DFT results

crystal & symmetry & system & theory & isomer shift against CaSnO3 or SnO2 (Sn) [mm/s] & quadrupole splitting (Sn) [mm/s] & field gradient Vzz (Sn) [×10²¹ V/m²] & field gradient's asymmetry (Sn) \\
\hline
La3PdSn3Ge2 & P-62m & 119Sn Mössbauer spectrum & r²SCAN & 2.19 & 1.13 & -12.6 & 0.73 \\